| compound | symmetry | case | functional | calculated electronic band gap [eV] |
|---|---|---|---|---|
| HS | P63mc | - | HSE03 | 0.00 |
| In$_2$GaAlN$_4$ | Pm, No. 6 | +1% uniaxial strain along [001] | HSE06@PBE | 1.70 |